DFT results

Cu8Sb, (110) slab, film thickness ~11 Å by HISS -> work function 4.40 eV
Mg8La, (110) film, about 14 Å thick ({100} on the underlying cubic axes), with In for the outermost Mg by HSE06 -> work function 4.01 eV
Ag3Te (space group No. 194), (0001) face, 7.1-Å-thick slab by r2SCAN+SOC -> work function 4.13 eV
La2Ni2Ga (space group No. 65), (100) face, 9.8-Å-thick slab by HSEsol+SOC -> work function 2.98 eV
Np2Pt2In (space group No. 127), (100) face, 7.6-Å-thick slab by r²SCAN -> work function 3.18 eV
Co2AsTe2, Sn substituting for As in a sheet, 1 in 7 by HSE06 (remark: doubtful) -> work function 5.16 eV
Mn3Fe4Co2Ni (space group No. 47), (110) face, 6.0-Å-thick slab by PBEsol (remark: doubtful) -> work function 5.11 eV
Sc3AuAl2 (space group P4/mmm), (110) surface, 9.6 Å film by r²SCAN -> work function 3.78 eV
Zr4NbC4 (space group I4/m), (001) surface, 7.0 Å film by PBEsol -> work function 3.71 eV
ScInO (space group No. 166), (10-11) face, 11.8-Å-thick slab by v2-sregTM -> work function 3.51 eV
Mn2CoAl (space group No. 99), (110) face, 8.0-Å-thick slab by BEEF-vdW -> work function 4.71 eV
Mo4Cr5 (space group I4/mmm), (110) surface, 18.9 Å film by HSEsol -> work function 4.92 eV
Ti5Co3Al2 (space group No. 123), (110) face, 8.1-Å-thick slab by vdW-DF-C09 (remark: doubtful) -> work function 3.90 eV
HfZrB4 (space group No. 191), (11-20) face, 9.4-Å-thick slab by HSE06 -> work function 4.08 eV
V2W (space group P63/mmc), (10-10) surface, 12.7 Å film by r2SCAN+SOC -> work function 4.51 eV
LaGa3Al (space group No. 107), (100) face, 4.5-Å-thick slab by PBEsol -> work function 4.35 eV
Hf3NbCN2 (space group No. 107), (100) face, 9.0-Å-thick slab by r²SCAN -> work function 2.98 eV
Ag2Cu4Al (space group No. 160), (11-20) face, 6.8-Å-thick slab by mBEEF -> work function 4.31 eV
Ti4TaN4 (space group No. 87), (100) face, 6.6-Å-thick slab by HISS -> work function 2.76 eV
Ag3ZnAl6 (space group P-3m1), (10-10) surface, 10.2 Å film by HSE03 -> work function 4.20 eV
TiIr2 (space group No. 65), (010) face, 17.7-Å-thick slab by r²SCAN -> work function 5.10 eV
TaNbMoP3 (space group No. 38), (010) face, 8.1-Å-thick slab by r2SCAN+SOC (remark: doubtful: the cells may differ in a second way, such as a distortion that only some of them made, so their differences needn't come from the stated change) -> work function 4.32 eV
Rh2Co3Ni (space group No. 156), (11-20) face, 5.1-Å-thick slab by HSE06 (remark: doubtful) -> work function 4.35 eV
Rh3Ni4, (001) slab, roughly 12 Å in thickness, a {100} face of the cubic parent, outermost rhodium substituted with cobalt by HSE06 -> work function 3.93 eV
Mg2Y3Sc (space group No. 123), (101) face, 13.9-Å-thick slab by PBEsol (remark: doubtful: the cells may differ in a second way, such as a distortion that only some of them made, so their differences needn't come from the stated change) -> work function 3.27 eV
YMnAu4, (110) slab, approx. thickness 8 Å, Cu instead of the outermost Au by r²SCAN -> work function 3.80 eV
Hf3TiTe8, Se substituting for Te (next to 3 Hf) in a sheet, 1 in 24 by PBEsol -> work function 4.79 eV
Ti4Ru5Si (space group No. 123), (101) face, 11.9-Å-thick slab by HSE06 -> work function 3.53 eV
Mn5Ir (space group No. 189), (10-10) face, 3.8-Å-thick slab by r²SCAN (remark: doubtful) -> work function 3.83 eV
WCu4Al3 (space group P4/mmm), (110) surface, 3.9 Å film by PBEsol -> work function 4.46 eV
TaSn2S6 (space group No. 12), nanosheet, 2-layer by HSE06+D3(BJ) (remark: doubtful) -> work function 5.54 eV
BaLaPd2Ga2 (space group No. 164), (11-20) face, 4.5-Å-thick slab by PBEsol -> work function 3.15 eV